compound; symmetry; functional; result
RbPd4Sb12; No. 204; r2SCAN; "current spin polarization P (majority minus minority) 0.00 %; ħω_p (minimum over directions) 3.55 eV; largest principal plasma frequency 3.55 eV; ρ_0λ 19.7 10⁻¹⁶ Ω m²; resistivity times electron mean free path along the axis where the product is smallest 19.7 10⁻¹⁶ Ω m²; (ρλ)_max (worst axis) 19.7 10⁻¹⁶ Ω m²"
TiNbC2; R-3m; r2SCAN; "current spin polarization P (majority minus minority) 0.00 %; ħω_p (minimum over directions) 5.80 eV; largest principal plasma frequency 6.03 eV; ρ_0λ 10.1 10⁻¹⁶ Ω m²; resistivity times electron mean free path along the axis where the product is smallest 9.5 10⁻¹⁶ Ω m²; (ρλ)_max (worst axis) 10.3 10⁻¹⁶ Ω m²"
Zr4GaC3; No. 194; r2SCAN; "current spin polarization P (majority minus minority) 0.00 %; ħω_p (minimum over directions) 1.17 eV; largest principal plasma frequency 3.73 eV; ρ_0λ 29.1 10⁻¹⁶ Ω m²; resistivity times electron mean free path along the axis where the product is smallest 20.5 10⁻¹⁶ Ω m²; (ρλ)_max (worst axis) 177.9 10⁻¹⁶ Ω m²"
RuGe2; C2/m; r2SCAN; "current spin polarization P (majority minus minority) 0.00 %; ħω_p (minimum over directions) 0.84 eV; largest principal plasma frequency 1.61 eV; ρ_0λ 90.4 10⁻¹⁶ Ω m²; resistivity times electron mean free path along the axis where the product is smallest 57.4 10⁻¹⁶ Ω m²; (ρλ)_max (worst axis) 140.8 10⁻¹⁶ Ω m²"
Sr2Au2Sn; No. 71; r²SCAN+rVV10; "current spin polarization P (majority minus minority) 0.00 %; root-mean-square Fermi speed ⟨v_F²⟩^(1/2) 7.45 10⁵ m/s; ħω_p (minimum over directions) 1.87 eV; ρ_0λ 29.7 10⁻¹⁶ Ω m²; resistivity times electron mean free path along the axis where the product is smallest 22.3 10⁻¹⁶ Ω m²; (ρλ)_max (worst axis) 75.1 10⁻¹⁶ Ω m²"
CsTl4Sb2; No. 65; r²SCAN+rVV10; "current spin polarization P (majority minus minority) 0.00 %; root-mean-square Fermi speed ⟨v_F²⟩^(1/2) 6.16 10⁵ m/s; ħω_p (minimum over directions) 2.50 eV; ρ_0λ 38.6 10⁻¹⁶ Ω m²; resistivity times electron mean free path along the axis where the product is smallest 33.5 10⁻¹⁶ Ω m²; (ρλ)_max (worst axis) 50.7 10⁻¹⁶ Ω m²"
Pt2Si3; No. 194; r2SCAN; "current spin polarization P (majority minus minority) 0.00 %; ħω_p (minimum over directions) 4.81 eV; largest principal plasma frequency 6.52 eV; ρ_0λ 13.5 10⁻¹⁶ Ω m²; resistivity times electron mean free path along the axis where the product is smallest 11.5 10⁻¹⁶ Ω m²; (ρλ)_max (worst axis) 20.6 10⁻¹⁶ Ω m²"
Zr4CN; No. 74; r2SCAN; "current spin polarization P (majority minus minority) 19 %; ħω_p (minimum over directions) 3.13 eV; largest principal plasma frequency 3.26 eV; ρ_0λ 20.3 10⁻¹⁶ Ω m²; resistivity times electron mean free path along the axis where the product is smallest 19.7 10⁻¹⁶ Ω m²; (ρλ)_max (worst axis) 21.1 10⁻¹⁶ Ω m²"
α-PdSn2; -; r²SCAN+rVV10; "current spin polarization P (majority minus minority) 0.00 %; root-mean-square Fermi speed ⟨v_F²⟩^(1/2) 7.95 10⁵ m/s; ħω_p (minimum over directions) 3.76 eV; ρ_0λ 16.8 10⁻¹⁶ Ω m²; resistivity times electron mean free path along the axis where the product is smallest 14.2 10⁻¹⁶ Ω m²; (ρλ)_max (worst axis) 26.4 10⁻¹⁶ Ω m²"
D023 HfAl3; I4/mmm; r2SCAN; "current spin polarization P (majority minus minority) 0.00 %; ħω_p (minimum over directions) 3.67 eV; largest principal plasma frequency 5.08 eV; ρ_0λ 17.8 10⁻¹⁶ Ω m²; resistivity times electron mean free path along the axis where the product is smallest 15.0 10⁻¹⁶ Ω m²; (ρλ)_max (worst axis) 28.9 10⁻¹⁶ Ω m²"
Y2Ir2In; No. 71; r2SCAN; "current spin polarization P (majority minus minority) 0.00 %; ħω_p (minimum over directions) 2.98 eV; largest principal plasma frequency 4.57 eV; ρ_0λ 15.8 10⁻¹⁶ Ω m²; resistivity times electron mean free path along the axis where the product is smallest 11.3 10⁻¹⁶ Ω m²; (ρλ)_max (worst axis) 25.1 10⁻¹⁶ Ω m²"
SrRhBi; No. 62; r2SCAN; "current spin polarization P (majority minus minority) 0.00 %; ħω_p (minimum over directions) 2.70 eV; largest principal plasma frequency 3.65 eV; ρ_0λ 21.2 10⁻¹⁶ Ω m²; resistivity times electron mean free path along the axis where the product is smallest 16.5 10⁻¹⁶ Ω m²; (ρλ)_max (worst axis) 26.9 10⁻¹⁶ Ω m²"
Zr8C3N4; C2/m; r2SCAN; "current spin polarization P (majority minus minority) 0.00 %; ħω_p (minimum over directions) 3.42 eV; largest principal plasma frequency 3.76 eV; ρ_0λ 24.2 10⁻¹⁶ Ω m²; resistivity times electron mean free path along the axis where the product is smallest 21.3 10⁻¹⁶ Ω m²; (ρλ)_max (worst axis) 27.9 10⁻¹⁶ Ω m²"
Nb2BS MAX phase; -; r2SCAN; "current spin polarization P (majority minus minority) 0.00 %; ħω_p (minimum over directions) 4.43 eV; largest principal plasma frequency 5.27 eV; ρ_0λ 13.2 10⁻¹⁶ Ω m²; resistivity times electron mean free path along the axis where the product is smallest 11.6 10⁻¹⁶ Ω m²; (ρλ)_max (worst axis) 17.9 10⁻¹⁶ Ω m²"
PdTeI; No. 131; r²SCAN+rVV10; "current spin polarization P (majority minus minority) 0.00 %; root-mean-square Fermi speed ⟨v_F²⟩^(1/2) 7.87 10⁵ m/s; ħω_p (minimum over directions) 1.23 eV; ρ_0λ 25.8 10⁻¹⁶ Ω m²; resistivity times electron mean free path along the axis where the product is smallest 9.8 10⁻¹⁶ Ω m²; (ρλ)_max (worst axis) 142.2 10⁻¹⁶ Ω m²"
Ti2ZnN; No. 63; r2SCAN; "current spin polarization P (majority minus minority) 0.00 %; ħω_p (minimum over directions) 2.42 eV; largest principal plasma frequency 3.71 eV; ρ_0λ 17.4 10⁻¹⁶ Ω m²; resistivity times electron mean free path along the axis where the product is smallest 10.9 10⁻¹⁶ Ω m²; (ρλ)_max (worst axis) 30.8 10⁻¹⁶ Ω m²"
HfW; No. 221; r2SCAN; "current spin polarization P (majority minus minority) 0.00 %; ħω_p (minimum over directions) 8.62 eV; largest principal plasma frequency 8.62 eV; ρ_0λ 4.2 10⁻¹⁶ Ω m²; resistivity times electron mean free path along the axis where the product is smallest 4.2 10⁻¹⁶ Ω m²; (ρλ)_max (worst axis) 4.2 10⁻¹⁶ Ω m²"
CaAgSn; No. 62; r2SCAN; "current spin polarization P (majority minus minority) 0.00 %; ħω_p (minimum over directions) 3.28 eV; largest principal plasma frequency 4.33 eV; ρ_0λ 20.8 10⁻¹⁶ Ω m²; resistivity times electron mean free path along the axis where the product is smallest 16.0 10⁻¹⁶ Ω m²; (ρλ)_max (worst axis) 26.1 10⁻¹⁶ Ω m²"
MgPt2Zn4; No. 136; r2SCAN; "current spin polarization P (majority minus minority) 0.00 %; ħω_p (minimum over directions) 5.88 eV; largest principal plasma frequency 7.71 eV; ρ_0λ 10.7 10⁻¹⁶ Ω m²; resistivity times electron mean free path along the axis where the product is smallest 7.9 10⁻¹⁶ Ω m²; (ρλ)_max (worst axis) 12.9 10⁻¹⁶ Ω m²"
Sc2ZnN; No. 63; r2SCAN; "current spin polarization P (majority minus minority) 0.00 %; ħω_p (minimum over directions) 1.35 eV; largest principal plasma frequency 4.28 eV; ρ_0λ 21.1 10⁻¹⁶ Ω m²; resistivity times electron mean free path along the axis where the product is smallest 10.1 10⁻¹⁶ Ω m²; (ρλ)_max (worst axis) 89.5 10⁻¹⁶ Ω m²"
Sr2Ga3Al; No. 187; r2SCAN; "current spin polarization P (majority minus minority) 0.00 %; ħω_p (minimum over directions) 2.54 eV; largest principal plasma frequency 4.10 eV; ρ_0λ 22.2 10⁻¹⁶ Ω m²; resistivity times electron mean free path along the axis where the product is smallest 18.0 10⁻¹⁶ Ω m²; (ρλ)_max (worst axis) 41.9 10⁻¹⁶ Ω m²"
ScZrPt6; No. 194; r2SCAN; "current spin polarization P (majority minus minority) 0.00 %; ħω_p (minimum over directions) 3.52 eV; largest principal plasma frequency 3.75 eV; ρ_0λ 15.8 10⁻¹⁶ Ω m²; resistivity times electron mean free path along the axis where the product is smallest 15.0 10⁻¹⁶ Ω m²; (ρλ)_max (worst axis) 16.2 10⁻¹⁶ Ω m²"
Nb2PdTe6; No. 12; r²SCAN+rVV10; "current spin polarization P (majority minus minority) 0.00 %; root-mean-square Fermi speed ⟨v_F²⟩^(1/2) 4.00 10⁵ m/s; ħω_p (minimum over directions) 0.70 eV; ρ_0λ 56.7 10⁻¹⁶ Ω m²; resistivity times electron mean free path along the axis where the product is smallest 27.3 10⁻¹⁶ Ω m²; (ρλ)_max (worst axis) 290.2 10⁻¹⁶ Ω m²"
Ge4SbTe5; No. 71; r²SCAN+rVV10; "current spin polarization P (majority minus minority) 0.00 %; root-mean-square Fermi speed ⟨v_F²⟩^(1/2) 6.80 10⁵ m/s; ħω_p (minimum over directions) 4.21 eV; ρ_0λ 20.1 10⁻¹⁶ Ω m²; resistivity times electron mean free path along the axis where the product is smallest 18.9 10⁻¹⁶ Ω m²; (ρλ)_max (worst axis) 22.2 10⁻¹⁶ Ω m²"